First-principles data

crystal; space group; case; measured; method; remark; result
Ba2AgCu; R3m; (11-20) plane strained biaxially by -2%; -; LDA; -; V/N 32.8 Å3/atom
V2CGa; R-3m; -; -; SG4; -; E_f -0.54 eV atom⁻¹
Ta2W3Nb2; R-3m; -; -; PET-MAD-S 1.6 (machine-learned potential); without LO-TO splitting; highest phonon wavenumber at q = 0 (without LO–TO splitting) 194 1/cm
BaMgHg2Al2; P-3m1; -; -; SCAN; -; E_f -0.44 eV atom⁻¹
Cd4ZnHgSe6; Cm; -; -; HISS+SOC; -; calculated VBM–CBM gap 1.45 eV
BeZn2CdSe4; P-42m; -; -; r2SCAN; -; "one-third of the trace of the high-frequency dielectric tensor 6.237; mean long-wavelength refractive index 2.497"
Cu6InSn; P-6m2; same cell size and shape as Ni6InSn; -; HSE06; -; calculated VBM–CBM gap 0.00 eV
NaKSeO4; I-4; -; -; MS-B86bl; -; calculated minimum vertical band gap 4.391 eV
Cd4Al; Immm; -; -; BEEF-vdW; -; V/N 22.4 Å3/atom
NbMoSe3Te; P3m1; biaxially strained by -3% in the (0001) plane, cell otherwise fixed; -; HSE06+D3(BJ); -; calculated VBM–CBM gap 0.00 eV
CuAgHgGeS4; I-4; -; -; LDA; -; V/N 20.3 Å3/atom
CdInGaSnAs4; I-4; -; -; PBEsol; -; "GH 28.13 GPa; Young's modulus (Voigt–Reuss–Hill average) 72.68 GPa; maximum phonon frequency at Γ (simulation cell) 241.7 1/cm; mixing enthalpy with respect to I-42m CdIn2SnAs4 and I-42m CdGa2SnAs4 -2.616 meV/atom; polycrystalline Poisson's ratio ν (Hill average) 0.292; vL (polycrystal) 4.138 km/s"
Pd3Al; P6_3/mmc; -; -; SevenNet-0 (machine-learned potential); -; E_f -0.64 eV atom⁻¹
LuMgNO; P4/mmm; (110) plane strained biaxially by +3%; -; PBEsol; -; calculated minimum vertical band gap 0.731 eV
ZrTaV2Ge2; P4mm; -; -; SG4; -; N(E) within ~0.2 eV of EF 0.428 states/eV per atom
Sc2HfCu2; P-3m1; same cell size and shape as Sc2HfIr2; -; r2SCAN; doubtful: two programs disagree under PBEsol; resistivity–mean free path product in the basal plane 24.09 10⁻¹⁶ Ω m²
RuAsS; P2_1/c; same cell size and shape as RuAsSe; unstrained RuAsS (arsenopyrite type, P21/c): optical gap 1.2 eV (298 K, approximate, diffuse reflectance); B1WC; -; calculated VBM–CBM gap 1.69 eV
Na2In4ICl5; C2/m; -; -; r2SCAN; -; V/N 29.8 Å3/atom
Zn2BN2Cl; C2/c; -; -; r2SCAN; -; E_f -0.73 eV atom⁻¹
Cr3MnGa2; P4mm; -; -; MACE-MPA-0 (machine-learned potential); without LO-TO splitting; highest phonon wavenumber at q = 0 (without LO–TO splitting) 279 1/cm
MgCdInBi; Pmmm; uniaxial strain ε = -2.4% along [001]; -; r2SCAN+SOC; -; "N(E) within ~0.2 eV of EF 0.381 states/eV per atom; Fermi velocity averaged over the Fermi surface 9.336 10⁵ m/s"
Mg6PdIn2; P-62m; -; -; r2SCAN; -; "density 4.205 g/cm^3; mean nearest-neighbour distance 2.843 Å; lattice parameter a 8.039 Å; length of lattice vector c 3.400 Å; mean Pd-site bond distance (CN = 11) 2.880 Å"
MoSbBi; I4/mmm; -; -; rVV10; -; V/N 26.5 Å3/atom
IrCuAl2; Fm-3m; -; -; PBEsol; -; electron-phonon resistivity at 300 K 13.1 uOhm cm
Hf3Te2; I4/mmm; -; -; r2SCAN; doubtful: it includes the strain energy of another functional's geometry; E_f -0.69 eV atom⁻¹
Ti6Mn3TlIn2; Cmmm; -; -; r2SCAN; -; average distance between Tl and its 12 nearest neighbours 3.005 Å
CuInSb; P4/nmm; on the lattice of AuInSb; -; r2SCAN; -; "N(E) within ~0.2 eV of EF 0.465 states/eV per atom; direction-averaged Drude plasma frequency 7.018 eV; mean ρ0 × λ over crystal directions 11.42 10⁻¹⁶ Ω m²; resistivity–mean free path product in the basal plane 10.59 10⁻¹⁶ Ω m²; c-axis resistivity–mean free path product 13.57 10⁻¹⁶ Ω m²"
Ir4Ni; R-3m; (0001) plane strained biaxially by -1%; -; HSE06; -; calculated VBM–CBM gap 0.00 eV
FeAlGe; P4/nmm; +4.5% shear strain between [110] and [001]; -; PBEsol+DMFT; -; "largest lasting magnetic moment of any d shell in the paramagnetic regime 0.241 μB; max. instantaneous d moment 1.659 μB; quasiparticle mass enhancement 1.332"
Bi3SbSe2Te4; R3m; uniaxial strain ε = -0.75% along [1-100]; -; rVV10; -; lowest zone-centre optic mode frequency (negative when imaginary) 18.49 1/cm
Zn7S2Se2Te3; R3m; -; -; PET-OMat-S (machine-learned potential); -; "GH 24.90 GPa; Young's modulus (Voigt–Reuss–Hill average) 64.22 GPa; elastic stiffness constant C11 88.90 GPa; elastic stiffness constant C12 32.96 GPa; elastic stiffness constant C13 28.77 GPa; elastic stiffness constant C33 99.36 GPa"
TaPt; Cmcm; -; -; PBEsol; without LO-TO splitting; highest phonon wavenumber at q = 0 (without LO–TO splitting) 196 1/cm